[DFT (r2SCAN)] Ni6Mg2B (space group P4/mmm, no. 123): mass density = 6.75 g/cm³, energy above the convex hull of competing phases = 37 meV atom⁻¹, cohesion energy = 4.37 eV per atom, total density of states (TDOS) at EF = 0.72 per eV per atom
[r2SCAN+rVV10] KHCO3 (space group P21/c): mass density = 2.28 g/cm³, energy above the convex hull of competing phases = -61 meV atom⁻¹, cohesion energy = 4.92 eV per atom [experiment: density 2.17 g/cm³ (kalicinite)]